At the HSE06 hybrid DFT level, C on O's site near the interface of amorphous Al2O3 on amorphous InGaZn4O7 (6.6 Å into the amorphous InGaZn4O7 from interface 1) (remark: one site in one model; one charge is only metastable; the glass itself may hold the carrier; includes a wider rearrangement of the stack; an unsure charge correction; this method missed its lab check) shows a transition level above valence band of amorphous InGaZn4O7 (+4/+3) of 2.95 eV. At the TASK level, N on O's site near the interface of amorphous HfO2 on amorphous InGaZn4O7 (1.9 Å into the amorphous InGaZn4O7 from interface 2, at a site bonded to 1 Ga + 1 In + 2 Zn) (remark: one site in one model; a metastable level in HSE06; the glass itself may hold the carrier; includes a wider rearrangement of the stack; not converged with the cell's size; the same calculation in HSE06 missed its lab check) shows a transition level above valence band of amorphous InGaZn4O7 (+3/+2) of 1.83 eV, a transition level above valence band of amorphous InGaZn4O7 (+2/+1) of 0.59 eV and a transition level above valence band of amorphous InGaZn4O7 (0/-1) of 0.71 eV.